DFT results

Calculations on the F-43m phase of SiGe with V-for-Si substitution at 6.25% of the Si positions (doping level 1.5×10²¹ cm⁻³) (atomically ordered alloy, neutral dopants on a regular lattice, r2SCAN cell of the dopant-free crystal, SOC off) with TASK on r2SCAN geometries (remark: not checked against measurements) yield a mean energy of the majority-spin V d level in the conduction band relative to the VBM of 1.31 eV, a lower edge of the majority-spin V d band in the conduction band relative to the VBM of 1.06 eV, an upper band edge of the majority-channel V d states in the conduction band relative to the VBM of 1.51 eV, a fractional occupation of the majority-spin V d level in the CB of 0.0 % and a V site-projected fraction of the majority-channel V d-like CB states of 60 %.